Calculated properties

Calculations on Hf(HN(CH3)2)(N(CH3)2)CpN adsorbed on Hf/N-terminated HfN(100) with rev-vdW-DF2 (remark: some starts fell apart, so it may be short-lived) yield a max. Hf-C bond length (adsorbate) of 2.44 Å and a longest intra-adsorbate C-C bond length of 1.57 Å.